Calculations on HoPd3S4 (Pm-3n) with HSE06 hybrid DFT (remark: 4f levels left out) yield a computed VBM–CBM gap of 0.00 eV.